HISS gives orthorhombic In$_{2}$AlAs$_{3}$ (110) (No. 20) (5.6 Å film) (remark: doubtful: the cells may differ in a second way, such as a distortion that only some of them made, so their differences needn't come from the stated change) an E$_{vac}$ − E$_{VBM}$ of 4.91 eV.
hybrid DFT (HSE06) gives a (100) slab of CaAl$_{2}$Te$_{4}$ (about 12 Å thick (on the ordered crystal's own axes), with Se for the outermost Te) an E$_{vac}$ − E$_{VBM}$ of 6.11 eV.
hybrid DFT (HSE06) gives rhombohedral CdAlSbS (11$\bar{2}$0) (No. 160) (10.6 Å film) an E$_{vac}$ − E$_{VBM}$ of 5.55 eV.
DFT (LDA) predicts that a sheet of Ge4SSe3 (P21/m) (2 layers) has an E$_{vac}$ − E$_{VBM}$ of 5.03 eV.
HISS gives a 2D sheet of GeTe (remark: doubtful) an E$_{vac}$ − E$_{VBM}$ of 6.07 eV.
N12-SX predicts that tetragonal ThCuAsO (100) (No. 129) (7.9 Å film) (remark: doubtful: this k-mesh is coarse for a metal) has an E$_{vac}$ − E$_{VBM}$ of 3.04 eV.
r²SCAN+D3(BJ) predicts that monoclinic CuGeO$_{3}$ (010) (No. 14) (10.1 Å film) has an E$_{vac}$ − E$_{VBM}$ of 6.94 eV.
r²SCAN+rVV10 gives rhombohedral Mg$_{2}$Cd$_{3}$S$_{4}$Te (11$\bar{2}$0) (No. 160) (4.2 Å film) an E$_{vac}$ − E$_{VBM}$ of 6.20 eV.
TASK gives monoclinic Ba$_{2}$HgPSb (010) (No. 11) (11.7 Å film) an E$_{vac}$ − E$_{VBM}$ of 3.47 eV.
vdW-DF-cx predicts that the (010) surface of CsMgInAs2 (C2/m) (8.8 Å film) has an E$_{vac}$ − E$_{VBM}$ of 3.74 eV.
hybrid DFT (HSE06) gives the (101) surface of BaZnSe2 (P42/m) (8.5 Å film) an E$_{vac}$ − E$_{VBM}$ of 5.98 eV.
DFT (r2SCAN) predicts that the (11-20) surface of Ga2Al3PAs4 (R3m) (4.0 Å film) has an E$_{vac}$ − E$_{VBM}$ of 5.82 eV.